Simulation summary

| Crystal | Space group | Theory | Hole mass 4° off the ab-plane normal [m_e] | Hole eff. mass (b direction) [m_e] | Hole effective mass at 4° from the a axis [m_e] |
|---|---|---|---|---|---|
| C₈H₂₀N₄P₂S₂ | #14 | r²SCAN+rVV10 | 4.9 | 5.4 | 29 |